## polar orthorhombic HfO2 (No. 29), Al incorporated on the Hf sublattice paired with Ti incorporated on the Hf sublattice, charge 0, spin 1/2, about C1 symmetry, nucleus: Hf with 7 O at 2.02 to 2.26 Å, 2.23 Å from the atom with the most spin
DD-PBE0 on HSE06 geometries results
remark: a lower, rearranged state exists; the electron may be partly the host's own; the isotropic part lacks core polarization
isotropic hyperfine coupling constant of ¹⁷⁷Hf: -10.2 MHz
¹⁷⁷Hf anisotropic hyperfine parameter b (A∥ = a + 2b): -0.31 MHz